Relaxed structures from a DFT study of BCl3 adsorbed on Pt(111), with a quarter layer of O in fcc hollows (2×2)

They can include metastable forms and reference structures, such as a clean host or a free molecule. Learned potentials proposed many of the starting structures, and made any amorphous part.

A slab (BCl3O4Pt64), relaxed in r2SCAN+rVV10 with the first 32 atoms held:
72
Lattice="11.1024 0 0 -5.5512 9.615 0 0 0 29" pbc="T T F"
Pt 0 1.603 5
Pt 2.776 1.603 5
Pt 5.551 1.603 5
Pt 8.327 1.603 5
Pt -1.388 4.006 5
Pt 1.388 4.006 5
Pt 4.163 4.006 5
Pt 6.939 4.006 5
Pt -2.776 6.41 5
Pt 0 6.41 5
Pt 2.776 6.41 5
Pt 5.551 6.41 5
Pt -4.163 8.814 5
Pt -1.388 8.814 5
Pt 1.388 8.814 5
Pt 4.163 8.814 5
Pt 1.388 0.801 7.266
Pt 4.163 0.801 7.266
Pt 6.939 0.801 7.266
Pt 9.715 0.801 7.266
Pt 0 3.205 7.266
Pt 2.776 3.205 7.266
Pt 5.551 3.205 7.266
Pt 8.327 3.205 7.266
Pt -1.388 5.609 7.266
Pt 1.388 5.609 7.266
Pt 4.163 5.609 7.266
Pt 6.939 5.609 7.266
Pt -2.776 8.012 7.266
Pt 0 8.012 7.266
Pt 2.776 8.012 7.266
Pt 5.551 8.012 7.266
Pt -1.347 2.374 9.503
Pt 4.211 2.388 9.517
Pt -2.743 4.788 9.502
Pt 0.043 4.779 9.473
Pt 2.824 4.779 9.522
Pt 5.588 4.774 9.517
Pt -4.138 7.183 9.491
Pt 1.434 7.188 9.473
Pt -5.519 9.596 9.51
Pt -2.739 9.607 9.491
Pt 0.033 9.596 9.502
Pt 2.822 9.594 9.503
Pt 1.431 2.375 9.645
Pt 6.99 2.374 9.62
Pt -1.394 7.215 9.568
Pt 4.21 7.188 9.645
Pt -1.305 3.974 11.742
Pt 0.016 6.401 11.699
Pt -4.093 8.773 11.741
Pt 1.457 8.758 11.742
Pt 2.797 1.556 11.841
Pt 1.439 3.914 11.818
Pt 4.249 3.957 11.813
Pt 2.881 6.412 11.818
Pt 5.602 6.414 11.841
Pt 0.106 1.591 11.879
Pt 5.684 1.569 11.86
Pt 8.352 1.588 11.868
Pt 7.034 3.908 11.861
Pt -2.651 6.408 11.858
Pt -1.324 8.707 11.858
Pt 4.227 8.728 11.879
O 4.244 0.741 12.996
O 9.79 0.758 13.025
O 7.031 5.569 12.996
O 1.711 5.423 13.296
Cl 4.342 3.904 14.112
B 1.656 5.461 14.644
Cl 0.795 4.196 15.491
Cl 2.324 6.848 15.476

A slab (O4Pt64), relaxed in r2SCAN+rVV10 with the first 32 atoms held:
68
Lattice="11.1024 0 0 -5.5512 9.615 0 0 0 25" pbc="T T F"
Pt 0 1.603 5
Pt 2.776 1.603 5
Pt 5.551 1.603 5
Pt 8.327 1.603 5
Pt -1.388 4.006 5
Pt 1.388 4.006 5
Pt 4.163 4.006 5
Pt 6.939 4.006 5
Pt -2.776 6.41 5
Pt 0 6.41 5
Pt 2.776 6.41 5
Pt 5.551 6.41 5
Pt -4.163 8.814 5
Pt -1.388 8.814 5
Pt 1.388 8.814 5
Pt 4.163 8.814 5
Pt 1.388 0.801 7.266
Pt 4.163 0.801 7.266
Pt 6.939 0.801 7.266
Pt 9.715 0.801 7.266
Pt 0 3.205 7.266
Pt 2.776 3.205 7.266
Pt 5.551 3.205 7.266
Pt 8.327 3.205 7.266
Pt -1.388 5.609 7.266
Pt 1.388 5.609 7.266
Pt 4.163 5.609 7.266
Pt 6.939 5.609 7.266
Pt -2.776 8.012 7.266
Pt 0 8.012 7.266
Pt 2.776 8.012 7.266
Pt 5.551 8.012 7.266
Pt -1.361 2.373 9.531
Pt 4.205 2.378 9.5
Pt -2.74 4.79 9.506
Pt 0.042 4.783 9.497
Pt 2.804 4.792 9.515
Pt 5.593 4.784 9.499
Pt -4.123 7.185 9.504
Pt 1.431 7.188 9.498
Pt -5.516 9.595 9.489
Pt -2.732 9.593 9.504
Pt 0.033 9.593 9.507
Pt 2.816 9.609 9.533
Pt 1.462 2.399 9.572
Pt 6.971 2.385 9.621
Pt 4.204 7.15 9.572
Pt -1.344 7.186 9.609
Pt -1.316 3.973 11.744
Pt 4.205 3.982 11.734
Pt 1.452 8.769 11.747
Pt 0.054 1.538 11.788
Pt 5.643 1.603 11.819
Pt 6.984 3.926 11.815
Pt 0.008 6.406 11.848
Pt -4.121 8.789 11.754
Pt 4.245 8.797 11.789
Pt 8.43 1.539 11.918
Pt 2.755 1.601 11.852
Pt 1.429 3.883 11.87
Pt -2.672 6.415 11.87
Pt 2.902 6.435 11.87
Pt 5.543 6.428 11.852
Pt -1.341 8.721 11.872
O 4.215 0.773 12.986
O 1.455 5.569 12.974
O 6.991 5.576 12.986
O 8.442 1.57 13.72

A slab (BCl3O4Pt64), relaxed in rev-vdW-DF2 with the first 32 atoms held:
72
Lattice="11.1835 0 0 -5.5917 9.6852 0 0 0 29.2117" pbc="T T F"
Pt 0 1.615 5.037
Pt 2.796 1.615 5.037
Pt 5.591 1.615 5.037
Pt 8.388 1.615 5.037
Pt -1.398 4.035 5.037
Pt 1.398 4.035 5.037
Pt 4.193 4.035 5.037
Pt 6.99 4.035 5.037
Pt -2.796 6.457 5.037
Pt 0 6.457 5.037
Pt 2.796 6.457 5.037
Pt 5.592 6.457 5.037
Pt -4.193 8.878 5.037
Pt -1.398 8.878 5.037
Pt 1.398 8.878 5.037
Pt 4.193 8.878 5.037
Pt 1.398 0.807 7.319
Pt 4.193 0.807 7.319
Pt 6.99 0.807 7.319
Pt 9.786 0.807 7.319
Pt 0 3.228 7.319
Pt 2.796 3.228 7.319
Pt 5.592 3.228 7.319
Pt 8.388 3.228 7.319
Pt -1.398 5.65 7.319
Pt 1.398 5.65 7.319
Pt 4.193 5.65 7.319
Pt 6.99 5.65 7.319
Pt -2.796 8.07 7.319
Pt 0 8.07 7.319
Pt 2.796 8.07 7.319
Pt 5.592 8.07 7.319
Pt 1.456 2.421 9.632
Pt 4.226 2.398 9.559
Pt 9.794 2.391 9.582
Pt -2.768 4.83 9.572
Pt 0.036 4.827 9.556
Pt 2.818 4.836 9.57
Pt 5.623 4.824 9.555
Pt -4.16 7.245 9.566
Pt 1.43 7.263 9.585
Pt -5.581 9.666 9.572
Pt -2.763 9.674 9.557
Pt 0.037 9.663 9.585
Pt 2.825 9.661 9.635
Pt 7.009 2.408 9.678
Pt -1.366 7.243 9.677
Pt 4.227 7.231 9.674
Pt -1.338 4 11.824
Pt 4.225 4.008 11.819
Pt -4.14 8.866 11.817
Pt 0.037 1.587 11.859
Pt 2.76 1.628 11.926
Pt 5.658 1.641 11.891
Pt 1.421 3.921 11.948
Pt 7.026 3.961 11.903
Pt -0.011 6.444 11.918
Pt 2.9 6.45 11.911
Pt 5.591 6.444 11.894
Pt -1.378 8.798 11.926
Pt 1.443 8.858 11.915
Pt 8.465 1.61 11.973
Pt -2.704 6.46 11.952
Pt 4.289 8.881 11.962
O 4.227 0.785 13.07
O 1.45 5.611 13.067
O 7.041 5.618 13.092
O 8.474 1.628 13.985
Cl 1.37 8.92 14.305
Cl 4.478 8.977 14.331
B 8.458 0.523 14.747
Cl 8.449 0.707 16.528

A slab (BCl3O4Pt64), relaxed in vdW-DF2 with the first 32 atoms held:
72
Lattice="11.6431 0 0 -5.8215 10.0832 0 0 0 30.4123" pbc="T T F"
Pt 0 1.681 5.244
Pt 2.911 1.681 5.244
Pt 5.821 1.681 5.244
Pt 8.732 1.681 5.244
Pt -1.456 4.201 5.244
Pt 1.456 4.201 5.244
Pt 4.366 4.201 5.244
Pt 7.277 4.201 5.244
Pt -2.911 6.722 5.244
Pt 0 6.722 5.244
Pt 2.911 6.722 5.244
Pt 5.821 6.722 5.244
Pt -4.366 9.243 5.244
Pt -1.456 9.243 5.244
Pt 1.456 9.243 5.244
Pt 4.366 9.243 5.244
Pt 1.456 0.84 7.62
Pt 4.366 0.84 7.62
Pt 7.277 0.84 7.62
Pt 10.188 0.84 7.62
Pt 0 3.361 7.62
Pt 2.911 3.361 7.62
Pt 5.821 3.361 7.62
Pt 8.732 3.361 7.62
Pt -1.456 5.882 7.62
Pt 1.456 5.882 7.62
Pt 4.366 5.882 7.62
Pt 7.277 5.882 7.62
Pt -2.911 8.402 7.62
Pt 0 8.402 7.62
Pt 2.911 8.402 7.62
Pt 5.821 8.402 7.62
Pt 4.396 2.487 9.942
Pt 5.861 5.023 9.948
Pt -5.779 10.064 9.947
Pt 1.516 2.528 10.02
Pt 10.181 2.493 9.963
Pt -2.888 5.044 9.961
Pt 0.036 5.032 9.955
Pt 2.919 5.033 9.969
Pt 4.401 7.495 10.015
Pt -4.331 7.566 10
Pt 1.485 7.565 9.983
Pt -2.893 10.056 9.999
Pt 0.015 10.054 9.982
Pt 2.911 10.081 9.971
Pt 7.295 2.512 10.08
Pt -1.426 7.537 10.068
Pt -0.001 1.656 12.317
Pt -1.398 4.173 12.307
Pt 4.375 4.184 12.29
Pt 4.411 9.255 12.285
Pt 2.839 1.72 12.434
Pt 5.925 1.731 12.384
Pt 7.309 4.084 12.4
Pt 5.768 6.745 12.425
Pt -4.344 9.226 12.437
Pt 1.507 9.2 12.395
Pt 8.823 1.637 12.475
Pt 1.462 4.04 12.486
Pt -2.778 6.725 12.486
Pt -0.048 6.734 12.454
Pt 3.065 6.76 12.451
Pt -1.418 9.115 12.467
O 4.414 0.826 13.479
O 7.314 5.836 13.503
O 1.515 5.85 13.489
O 8.931 1.629 14.577
Cl -4.565 9.337 14.793
Cl 1.631 9.353 15.056
B 8.466 0.799 15.47
Cl 8.71 0.998 17.215

A slab (O4Pt64), relaxed in vdW-DF2 with the first 32 atoms held:
68
Lattice="11.6431 0 0 -5.8215 10.0832 0 0 0 30.4123" pbc="T T F"
Pt 0 1.681 5.244
Pt 2.911 1.681 5.244
Pt 5.821 1.681 5.244
Pt 8.732 1.681 5.244
Pt -1.456 4.201 5.244
Pt 1.456 4.201 5.244
Pt 4.366 4.201 5.244
Pt 7.277 4.201 5.244
Pt -2.911 6.722 5.244
Pt 0 6.722 5.244
Pt 2.911 6.722 5.244
Pt 5.821 6.722 5.244
Pt -4.366 9.243 5.244
Pt -1.456 9.243 5.244
Pt 1.456 9.243 5.244
Pt 4.366 9.243 5.244
Pt 1.456 0.84 7.62
Pt 4.366 0.84 7.62
Pt 7.277 0.84 7.62
Pt 10.188 0.84 7.62
Pt 0 3.361 7.62
Pt 2.911 3.361 7.62
Pt 5.821 3.361 7.62
Pt 8.732 3.361 7.62
Pt -1.456 5.882 7.62
Pt 1.456 5.882 7.62
Pt 4.366 5.882 7.62
Pt 7.277 5.882 7.62
Pt -2.911 8.402 7.62
Pt 0 8.402 7.62
Pt 2.911 8.402 7.62
Pt 5.821 8.402 7.62
Pt -5.801 10.054 9.929
Pt 8.757 0.001 9.975
Pt 1.509 2.511 10.029
Pt 4.396 2.485 9.967
Pt 10.179 2.505 9.96
Pt -0.01 4.994 10.017
Pt 2.895 5.021 9.957
Pt 5.872 4.989 10.015
Pt 8.721 4.995 10.013
Pt -4.335 7.516 9.955
Pt 1.482 7.52 9.96
Pt 4.394 7.484 10.03
Pt 0.02 10.043 9.959
Pt -2.87 10.056 9.966
Pt 7.275 2.5 10.089
Pt -1.425 7.52 10.063
Pt -0.001 1.588 12.325
Pt 4.281 4.202 12.274
Pt 1.523 9.144 12.321
Pt -4.34 9.21 12.305
Pt 5.933 1.619 12.366
Pt -1.374 4.208 12.357
Pt -2.786 6.704 12.428
Pt 5.784 6.798 12.431
Pt 4.42 9.213 12.364
Pt 8.806 1.44 12.497
Pt 2.812 1.666 12.467
Pt 1.444 3.99 12.527
Pt -0.021 6.75 12.454
Pt 3.078 6.755 12.502
Pt -1.435 9.088 12.496
Pt 6.96 4.032 12.799
O 4.402 0.791 13.508
O 8.815 3.264 13.481
O 1.517 5.83 13.497
O 7.304 5.943 13.547
